Computed values

CaF₂ (calcium difluoride) (space group Fm3̄m), fluorine interstitial (Fᵢ) / r2SCAN with HSE06 band edges / unpaired electrons (charge +1): 0.00 / unpaired electrons (charge 0): 1 / unpaired electrons (charge -1): 0.00
La₂HfVN₅(010) surface (space group Cmc2₁), outermost layer N, subsurface N, from the bulk band edges / HSE06 / electron affinity: 4.14 eV
K₂NaFeO₃(111) surface (space group Cmme), outermost layer KNa, subsurface O, from the bulk band edges / r2SCAN+U / electron affinity: 0.35 eV
aragonite calcium carbonate, oxygen interstitial (Oᵢ), at the allowed chemical potentials that minimize its formation energy / r2SCAN with HSE06 band edges / formation energy with Fermi level at valence band top (charge +1): 2.27 eV / formation energy with Fermi level at valence band top (charge 0): 3.15 eV / formation energy with Fermi level at valence band top (charge -1): 6.43 eV / formation energy with Fermi level at valence band top (charge -2): 9.43 eV
C49 hafnium digermanide(021) surface, outermost layer Ge, subsurface Ge and Hf / r2SCAN / outer atoms move out from slab middle (Ge): -0.05 Å
ZnInGeAs3 (space group Cm), Mg on In's site, in the growth that favours it most / r2SCAN+rVV10 with HSE06 band edges / formation energy with Fermi level at valence band top (charge 0): 0.59 eV / formation energy with Fermi level at valence band top (charge -1): 0.63 eV
LiCaTmF6 (space group P42nm), Ca on Tm's site / r2SCAN with HSE06 band edges (remark: further charges may be stable) / emission width at 300 K (electron capture at charge 0): 0.84 eV
Bi3TeSe6 (space group P21/m) / r2SCAN+rVV10 / nearest neighbours (Te–Se): 2.56 Å / nearest neighbours (Bi–Se): 2.72 Å